Calculated properties

## MgPdSi in Pnma
r2SCAN results
ρ: 5.47 g/cm³
decomposition energy (negative if stable): 16 meV per atom
crystal binding energy relative to isolated atoms: 4.04 eV atom⁻¹
density of states at the Fermi level: 0.34 per eV per atom